Simulation summary

Within DFT-r2SCAN, BaMg9Au3 in C2/m is found to have a calculated energy gap of 0.00 eV.